[r²SCAN+U] Sr7Cu24PtO32 (Cmm2, #35): volume per atom = 13.2 Å^3/atom
[r²SCAN+U] K2LiMgMnO4 (Fddd): theoretical density = 2.74 g/cm3, signed distance to the hull of all other phases (positive above) = 147 meV/atom
[r²SCAN+rVV10] beta-Li3AsO4: magnetic moment per atom = 0.00 μ_B/atom
[r2SCAN] (100)-oriented Mg2ZnSeS2 surface (Cmc21, #36): surface energy per unit area = 0.49 J m⁻²
[r2SCAN] Ba4GeO (Cmcm) (remark: the magnetic order is undecided): magnetic moment per atom = 0.27 μ_B/atom
[r²SCAN+U] Mg5Cd2NiO8 (P4/mmm, #123), face: (0 0 1): mean surface energy of the equilibrium morphology = 0.70 J m⁻², area fraction of the dominant facet family in the Wulff shape = 64 %, ECS flatness = 1.14, Wulff shape elongation = 1, equilibrium crystal shape (ECS) sphericity Ψ = 0.80, energy of formation of a 5 nm nanocrystal = -2.228 eV per atom
[r2SCAN] Na12V4O15(O2) (Pm, #6): bulk modulus K = 46 GPa
[r2SCAN] Sc2Ti3Ge4 (Pnma): theoretical density = 5.58 g/cm3, signed distance to the hull of all other phases (positive above) = -46 meV/atom, atomization energy per atom = 5.04 eV per atom, density of states at the Fermi level = 0.48 per eV per atom